Relaxed structures from a DFT study of the aqueous cleavage of the Si-O bond of Si(OSiH3)3-OSiH3 (a cluster model of SiO2) by water (helped by NH3); 3 further explicit waters

They can include metastable forms and fragments. Learned potentials proposed many of the starting structures.

The reactants' complex (23 H, 1 N, 8 O and 5 Si atoms, singlet), relaxed in B3LYP-D4 in a continuum of water:
37
pbc="F F F"
Si 2.291 2.65 1.446
O 1.41 1.461 0.684
Si 0.375 0.268 1.092
O 0.792 -1.082 0.322
Si 1.505 -2.568 0.373
O 0.455 0.07 2.696
Si -0.295 -0.305 4.117
O -1.124 0.668 0.639
Si -2.258 1.865 0.525
O 1.591 1.386 -2.211
N -2.308 -2.15 -0.516
O -1.086 1.449 -2.821
O 1.662 -1.304 -2.818
O -1.049 -1.359 -2.843
H 2.872 3.496 0.382
H 3.361 2.029 2.259
H 1.394 3.447 2.314
H 1.412 -3.099 1.755
H 2.928 -2.452 -0.016
H 0.787 -3.465 -0.557
H -0.067 -1.736 4.423
H 0.291 0.54 5.181
H -1.748 -0.041 3.996
H -1.634 3.1 -0.002
H -3.328 1.391 -0.377
H -2.815 2.128 1.873
H 1.712 0.425 -2.414
H 1.633 1.445 -1.239
H -3.322 -2.26 -0.588
H -2.135 -1.401 0.157
H -1.948 -3.013 -0.103
H -1.183 1.845 -3.699
H -0.12 1.517 -2.614
H 1.947 -1.481 -3.727
H 0.673 -1.413 -2.831
H -1.167 -0.383 -2.856
H -1.504 -1.668 -2.003

The products' complex (23 H, 1 N, 8 O and 5 Si atoms, singlet), relaxed in B3LYP-D4 in a continuum of water:
37
pbc="F F F"
Si -3.597 -1.427 1.613
O -1.991 -1.161 1.382
Si -0.855 0.005 1.197
O -0.238 0.312 2.687
Si 1.159 0.764 3.43
O -1.656 1.362 0.736
Si -1.961 2.436 -0.467
O -0.439 -1.333 -2.116
Si -2.061 -1.531 -2.34
O 0.268 -0.425 0.161
N 2.013 1.264 -1.068
O 2.439 -1.82 0.785
O 4.312 0.082 0.208
O 1.285 0.18 -3.636
H -4.394 -0.694 0.599
H -3.842 -2.882 1.482
H -4.002 -0.976 2.968
H 1.903 -0.438 3.879
H 2.012 1.545 2.499
H 0.813 1.596 4.606
H -1.102 2.155 -1.643
H -3.386 2.344 -0.862
H -1.68 3.805 0.031
H -2.287 -1.739 -3.79
H -2.812 -0.331 -1.887
H -2.578 -2.704 -1.589
H -0.141 -0.994 -1.194
H 1.586 -1.333 0.596
H 1.922 1.002 -2.07
H 2.95 1.001 -0.703
H 1.291 0.707 -0.532
H 1.857 2.268 -0.951
H 2.365 -2.127 1.7
H 3.695 -0.632 0.513
H 4.578 0.547 1.016
H 1.923 -0.41 -4.065
H 0.649 -0.42 -3.176

An intermediate (23 H, 1 N, 8 O and 5 Si atoms, singlet), relaxed in B3LYP-D4 in a continuum of water:
37
pbc="F F F"
Si 0.866 -2.135 -0.835
O 0.015 -0.745 -0.548
Si -0.273 0.014 0.935
O -1.764 -0.233 1.659
Si -2.345 -1.448 2.602
O 0.425 -1.368 1.777
Si 1.543 -1.598 2.937
O -0.92 1.423 0.069
Si -2.387 2.141 0.143
O 3.185 0.969 -0.054
N 1.103 2.03 -1.777
O 0.364 0.657 -4.155
O -1.666 -0.468 -2.705
O 0.93 0.998 1.616
H 0.931 -2.25 -2.315
H 2.255 -2.065 -0.322
H 0.188 -3.343 -0.311
H -1.645 -1.537 3.907
H -3.772 -1.131 2.861
H -2.274 -2.763 1.917
H 2.914 -1.246 2.482
H 1.54 -3.04 3.299
H 1.256 -0.817 4.171
H -2.729 2.618 1.509
H -3.483 1.26 -0.339
H -2.336 3.327 -0.753
H 2.5 0.884 0.646
H 3.484 0.062 -0.22
H 1.944 1.64 -1.307
H 0.284 1.897 -1.14
H 0.925 1.531 -2.677
H 0.95 -0.072 -4.409
H -0.414 0.222 -3.726
H -2.453 0.078 -2.56
H -1.171 -0.458 -1.853
H 1.246 3.027 -1.96
H 0.783 1.939 1.437
